Task: estimate the PET-MAD-S 1.6 (machine-learned potential) result for Fr2KLuI6 (Fm-3m).
Answer: E_f -1.8 eV per atom

Q: What does r2SCAN give for GaK₄B₃C₄ (#44)?
A: The E_f is 0.3 eV per atom.

Task: estimate the HSE06 result for WTi (#227).
Answer: E_f 0.0 eV per atom

Task: estimate the PET-OMAD-S (machine-learned potential) result for Ag₅MgSr (#119).
Answer: E_f -0.2 eV per atom

Q: What does RPA@r2SCAN give for AlWTaTi (#99)?
A: The E_f is -0.2 eV per atom.

Q: What does HSE06 give for MoV₅ (#65)?
A: The E_f is -0.1 eV per atom.

Q: What does r2SCAN+SOC give for Hf3GaN2 (Immm) (remark: doubtful: it includes the strain energy of another functional's geometry)?
A: The E_f is -1.1 eV per atom.

Q: What does PBEsol give for CrVZr₂ (#166)?
A: The E_f is 0.2 eV per atom.

Q: What does HSE06 give for Y₃PBi₂ (#164)?
A: The E_f is -1.3 eV per atom.

Task: estimate the SCAN result for ZnMgSr₂ (#123).
Answer: E_f -0.1 eV per atom

Task: estimate the RPA@r2SCAN result for Sn2TiS3Se3 (P3m1).
Answer: E_f -0.8 eV per atom

Task: estimate the optB88-vdW result for Al₄CoAs₄Se (#160) (remark: doubtful: it includes the strain energy of another functional's geometry).
Answer: E_f -0.4 eV per atom

Q: What does r2SCAN give for PtAg₂BaSi (#107)?
A: The E_f is -0.4 eV per atom.

Q: What does r2SCAN+D4 give for Sr3Bi2Se4Te2 (R-3m) (remark: doubtful: it includes the strain energy of another functional's geometry)?
A: The E_f is -1.4 eV per atom.

Q: What does r2SCAN give for SrGeTeO₆ (#149)?
A: The E_f is -2.0 eV per atom.

Q: What does optB88-vdW give for Al₂PtCu (#47)?
A: The E_f is -0.6 eV per atom.

Q: What does rev-vdW-DF2 give for Cu5Sb (C2/m) (remark: doubtful: it includes the strain energy of another functional's geometry)?
A: The E_f is 0.2 eV per atom.

Q: What does r2SCAN+SOC give for Al₂SrC₂ (#164)?
A: The E_f is -0.3 eV per atom.

Q: What does PBEsol give for CdPdInBa (#160)?
A: The E_f is -0.5 eV per atom.

Q: What does PET-OMat-S (machine-learned potential) give for Al₃Fe₄ (#139)?
A: The E_f is -0.2 eV per atom.

Task: estimate the r2SCAN result for InLu₃C₆N₁₂ (#146).
Answer: E_f -0.7 eV per atom

Q: What does OFR2 give for Ti2VSi6 (C222) (remark: doubtful: it includes the strain energy of another functional's geometry)?
A: The E_f is -0.5 eV per atom.

Q: What does TPSS give for LaRhPdAu (Pmmm)?
A: The E_f is -0.6 eV per atom.

Q: What does PBEsol give for GaAgTe₂ (#115)?
A: The E_f is -0.2 eV per atom.
Measurements on GaAgTe2 (I-42d) find a formation enthalpy of -140.2 kJ/mol.